Calculated properties

[DFT (PBEsol)] hcp La (P63/mmc), -2.4% uniaxial strain along [11-20] (remark: doubtful: the k-mesh, or the interpolation on it, may be too coarse): ⟨d_NN⟩ = 3.570 Å, minimum distance from La to its nearest neighbors = 3.570 Å, first-shell La bond distance (max.) = 3.667 Å